{"compound": "reaction [Cu(C3H3O4)(H2O)2](aq) ⇌ [Cu(C3H2O4)(H2O)2]⁻(aq) + H⁺(aq)", "system": "ligand, in any protonation state: malonate", "method": "LC-ωPBE-D3(BJ)/SMD//B3LYP-D4 with no outer waters and a literature proton hydration energy", "remark": "the same calculation in ωB97M-V/SMD missed its lab check; the method's mean absolute error on like measurements is 4.1 log units", "pKa at 25 °C": 10.1}
{"compound": "the aqueous equilibrium [YCl2(H2O)6]⁺ ⇌ [YCl2(OH)(H2O)4] + H2O + H⁺", "method": "PBE0-D3(BJ)/SMD//B3LYP-D4 with no outer waters and a literature proton hydration energy", "remark": "the same calculation in ωB97M-V/SMD missed its lab check; the method's mean absolute error on like measurements is 4.1 log units", "pKa at 25 °C": 9.7}
{"compound": "the aqueous equilibrium [Ni(C4H5O6)(H2O)4]⁺ + H2O ⇌ [Ni(C4H4O6)(H2O)5] + H⁺", "system": "ligand, in any protonation state: L-tartrate", "method": "ωB97M-V/SMD//B3LYP-D4 with 12 explicit outer waters", "remark": "this method missed its lab check; the method's mean absolute error on like measurements is 1.6 log units", "pKa at 25 °C": 2.3, "standard Gibbs energy of reaction at 25 °C [kJ/mol]": 13.1}
{"compound": "reaction [NbOF(OH)2(H2O)2](aq) ⇌ [NbOF(OH)3(H2O)]⁻(aq) + H⁺(aq)", "method": "r²SCAN-D4/SMD//B3LYP-D4 with 12 explicit outer waters", "remark": "the same calculation in ωB97M-V/SMD missed its lab check; the method's mean absolute error on like measurements is 2.6 log units", "pKa at 25 °C": 7.0}
{"compound": "aqueous conversion of GeCl3(OH) and H2O into the GeCl3(OH)2⁻ anion and H⁺", "method": "ωB97M-V/SMD//B3LYP-D4 with no outer waters and a literature proton hydration energy", "remark": "this method missed its lab check; the method's mean absolute error on like measurements is 4.1 log units", "pKa at 25 °C": -1.8, "standard Gibbs energy of reaction at 25 °C [kJ/mol]": -10.5}
{"compound": "the aqueous equilibrium [Fe(OH)3(H2O)3] ⇌ [Fe(OH)4]⁻ + 2 H2O + H⁺", "method": "PBE0-D3(BJ)/SMD//B3LYP-D4 with 12 explicit outer waters", "remark": "the same calculation in ωB97M-V/SMD missed its lab check; the method's mean absolute error on like measurements is 2.2 log units", "pKa at 25 °C": 4.2}
{"compound": "reaction [PtCl(OH)3(H2O)2](aq) ⇌ [PtCl(OH)4(H2O)]⁻(aq) + H⁺(aq)", "method": "ωB97M-V/C-PCM//B3LYP-D4 with no outer waters and a literature proton hydration energy", "remark": "the same calculation in ωB97M-V/SMD missed its lab check", "pKa at 25 °C": 3.1}
{"compound": "the aqueous equilibrium [NbO(C2H3O2)(OH)2(H2O)] + H2O ⇌ [NbO(C2H3O2)(OH)3(H2O)]⁻ + H⁺", "system": "ligand, in any protonation state: acetate", "method": "PBE0-D3(BJ)/SMD//B3LYP-D4 with 12 explicit outer waters", "remark": "the same calculation in ωB97M-V/SMD missed its lab check; the method's mean absolute error on like measurements is 2.2 log units", "pKa at 25 °C": 1.9}